Calculated properties

bare Co(0001) as against amorphous SiO2 with 4.1 × 10¹⁴ OH/cm², initial uptake of MoCl5 after the inhibitor acetylacetone (enol) (100 Pa; a full layer wherever it stays), under 10 Pa of precursor / transition-state theory on optB88-vdW//r2SCAN+rVV10 (no better than guessing on published processes) (remark: r2SCAN+rVV10 missed its lab check on sticking probabilities; first steps on ideal surfaces, not a film's selectivity; one patch of a glass that a learned potential made; the slab has a lower form; this approach missed its lab check on selectivity; uptake on Co(0001) is rough; uptake on SiO2 may be too low) / log10(R_Co(0001)/R_SiO2) for uptake at 550 °C 1.0